Calculated properties

Within r2SCAN, rhombohedral Lu15In4ZrN20 in #160 is found to have a calculated E_gap of 0.00 eV.
orthorhombic ordered SiSe0.5S1.5 in #66 was studied in HSE06, where its calculated E_gap equals 3.15 eV.